According to r²SCAN, dilute-limit Si incorporation in fcc iridium (remark: it replaces Ir) has a ΔH_sol (elemental solute reference) of -0.46 eV, a solution energy referenced to the solute chemical potential at saturation of 1.24 eV, a ΔV on adding the solute of -1.8 Å³ per solute atom and a binding energy E_b of the most strongly bound adjacent solute–vacancy pair of 0.05 eV.
According to r2SCAN with HSE06 band edges, palladium at the aluminum position (Pd_Al) in w-aluminium nitride has a luminescence band width at room temperature for capture of a hole by the defect with charge -1 of 0.49 eV.